{"compound": "Tl2Ni(SO4)2·6H2O", "space_group": "P21/c", "method": "HSE06", "computed minimum vertical gap between the valence and conduction bands [eV]": 5.94, "computed E_gap with SO coupling [eV]": 5.75}